DFT results

* low-cristobalite SiO2(101) (single-silanol coverage: 4.9 nm⁻²), band of the Hf-O stretch of O bonded to Hf and Si (mixed with the O-Si stretch of SiH3 bonded to O; one mode per cell) at the reacting site after the step Hf-O-H* + SiH3(NiPr2) → Hf-O-SiH3* + HNiPr2 (earlier: HfCl4 binds at O-H and loses Cl as HCl, then H2O replaces the grafted group's Cl with OH, releasing HCl (three times)), 1.6 nm² per periodic cell: rev-vdW-DF2 (remark: not checked against measurements; the product may have lower forms; less sure, as it couples to atoms that were held) IR intensity per cell with the field normal to the surface 44 km/mol
* Si(110) covered with hydrogen except at the reacting site, band of the Ge-H stretch of GeH bonded to Ge and two Si (one mode per cell) at the reacting site before the step Cl* + H* → HCl(g) (at two bonded surface atoms (Ge-Cl and Ge-H)), 1.3 nm² per periodic cell: PBEsol (remark: not checked against measurements; rough, from few k-points) IR intensity per cell summed over both in-plane directions 130 km/mol
* β-Si3N4(0001) with 6.0 NH2 and 6.0 NH per nm², band of the symmetric N-H stretch of NH2 bonded to Si (2 modes per cell) at the reacting site after the step N-H* + Hf(NMe2)4 → N-Hf(NMe2)3* + HNMe2, 1.5 nm² cell: r2SCAN+rVV10 (remark: not checked against measurements; the product may have lower forms) IR intensity per cell with the field normal to the surface 11 km/mol